DFT results

ZrTiSnS₆ (Cm) by optB88-vdW => ΔE_f -1.27 eV atom⁻¹